Calculated properties

W-site Os impurity at the screw dislocation (b = 1/2⟨111⟩) in W (tungsten) (space group Im-3m) (1/2⟨111⟩ dislocation, line along ⟨111⟩, one defect every 8.2 Å along the dislocation) was studied in PBEsol, where its nearest-neighbor distance of Os at the dislocation core equals 2.65 Å, its Loewdin partial charge of the osmium atom at the dislocation core equals 0.22 e, its lowest-energy site to core center distance equals 1.5 Å and its percentage excess in Voronoi volume at its preferred site in the pristine core equals 3.4 %.